{"formula": "ZrAuGa (11-20)", "sg": "#187", "case": "4.3 Å slab", "xc": "HISS", "density of states within about 0.2 eV of the Fermi energy [states/eV per atom]": 0.808}
{"formula": "L12 VIr3", "case": "indium-for-vanadium substitution (In_{V}), on 1 of 8 sublattice sites", "xc": "DFT-PBEsol", "substitutional energy [eV]": 1.89}
{"formula": "AuGaTe2", "sg": "#1", "case": "neutral missing tellurium atom (v_{Te}) (site 4 of 4), calculated in a cell of 32 atoms", "xc": "N12", "calculated largest spacing between adjacent energy levels near the Fermi level [eV]": 0.292, "calculated gap between the highest occupied and lowest unoccupied levels [eV]": 0.292}
{"formula": "Ti8AgPdZn2", "sg": "I4/mmm", "xc": "r2SCAN+D3(BJ)", "density of states within about 0.4 eV of the Fermi energy [states/eV per atom]": 0.655, "energy of mixing ΔE_mix (reference states: Ti4AgZn and Ti4PdZn, both in space group P4/mmm) [meV/atom]": 6.983}
{"formula": "germania", "sg": "#12", "xc": "SevenNet-0 (machine-learned potential)", "GH [GPa]": 79.00, "E_Hill [GPa]": 204.2, "Poisson's ratio (Voigt–Reuss–Hill average)": 0.292, "polycrystalline longitudinal elastic wave velocity vl [km s⁻¹]": 6.913, "polycrystalline shear wave velocity [km s⁻¹]": 3.744, "Debye temperature (elastic) [K]": 572.1, "expt.": "GeO2 (amorphous): Poisson's ratio 0.21, transverse speed of sound 2.21 km/s (290 K), Debye temperature 309 K (low-temperature limit); GeO2 (amorphous, glass): Young's modulus 43.3 GPa; GeO2 (rutile structure, P42/mnm): shear modulus 150.8 GPa (298 K, isotropic average); GeO2 (rutile, P42/mnm): longitudinal speed of sound 8.56 km/s (293 K, Hill average of single-crystal elastic constants, ultrasonic pulse)"}
{"formula": "InGaSe3", "sg": "#36", "case": "two-dimensional crystal, 1-layer slab", "xc": "r2SCAN+rVV10", "ionization potential [eV]": 6.45}
{"formula": "Y4GeBiTe2", "sg": "#10", "xc": "DFT-r2SCAN", "E_form [eV atom⁻¹]": -1.42}
{"formula": "Sr4Ca3", "case": "slab cut parallel to the (110) plane, approximately 10 Å thick, {110} in cubic notation", "xc": "DFT-r2SCAN", "WF [eV]": 2.63}